{"compound": "δ′-NNb", "space_group": "P6_3/mmc", "system": "V_Nb^{0}, 36-atom cell, N-rich growth conditions", "method": "r2SCAN+D3(BJ)-ATM", "energy of formation [eV]": -0.20}